crystal	space group	system	theory	remark	surface formation energy [J/m2]
(001)-oriented RbNa2AuO2 surface	Pnnm, orthorhombic	10.1 Å film	PET-OMat-S (machine-learned potential)	-	0.5
PtNi2CuAl4	P4mm	(110) surface, 4.1 Å film	PBEsol	-	1.5
(010)-oriented Mn2ZrWO8 surface	Cmmm, orthorhombic	10.5 Å film	PBEsol	not the ground state	0.3
(11-20)-oriented MoNi2Si3 surface	R3m, rhombohedral	7.5 Å film	PBEsol	-	2.0
(110)-oriented PdNiCu4 surface	P4/mmm, tetragonal	9.4 Å film	PBEsol	-	1.9
(110)-oriented Ti2Al3 surface	P4/m, tetragonal	8.9 Å film	HSEsol	doubtful: it includes the strain energy of another functional's geometry	2.6
(101)-oriented TaW6 surface	I4/mmm, tetragonal	9.4 Å film	optB86b-vdW	doubtful: it includes the strain energy of another functional's geometry	4.3
Y6Ru5Ag	Immm	(001) surface, 21.5 Å film	r2SCAN	-	1.7
(11-20)-oriented Sc4HfAl2 surface	R-3m, rhombohedral	9.6 Å film	PBEsol	-	1.4
(100)-oriented NaBaAgSnSe4 surface	I-4, tetragonal	14.8 Å film	r2SCAN	-	0.3
NbMoPd4	Pmmm	(110) surface, 4.5 Å film	PBEsol	-	2.0
(100)-oriented ZrTiGeSi3 surface	C2, monoclinic	8.7 Å film	r²SCAN+rVV10	doubtful: it includes the strain energy of another functional's geometry	1.7
(110)-oriented Pt4Ni surface	I4/m, tetragonal	4.3 Å film	PBEsol	-	2.5
CoNi	Pnma	(001) surface, 9.9 Å film	r2SCAN	-	2.7
(111)-oriented WFe3 surface	Pm-3m, cubic	6.2 Å film	LDA (VWN)	doubtful: it includes the strain energy of another functional's geometry	3.4
B2PSb	R3m	(11-20) surface, 8.6 Å film	PBEsol	-	1.2
(311)-oriented β-Mg2Si surface	-	5.7 Å film	N12	-	1.3
(110)-oriented In2AlAs3 surface	C222_1, orthorhombic	16.9 Å film	PET-OMAD-S (machine-learned potential)	-	0.8
Ir2Pt	P-3m1	(0001) surface, 6.7 Å film	HISS	doubtful: it includes the strain energy of another functional's geometry	3.3
(010)-oriented BaCoO3 surface	Cmcm, orthorhombic	9.6 Å film	HSE06	doubtful: it includes the strain energy of another functional's geometry	0.6
SrRhAuGa2	P4/nmm	(110) surface, 4.4 Å film	r2SCAN	-	1.1
(110)-oriented Co4CuGa5 surface	P4/mmm, tetragonal	6.0 Å film	r²SCAN+rVV10	doubtful: it includes the strain energy of another functional's geometry	1.7
(11-20)-oriented LiRuO3 surface	R-3c, rhombohedral	5.1 Å film	MACE-MPA-0 (machine-learned potential)	-	0.9
(100)-oriented YBiV2O8 surface	I-4m2, tetragonal	10.8 Å film	PET-OMat-S (machine-learned potential)	-	0.4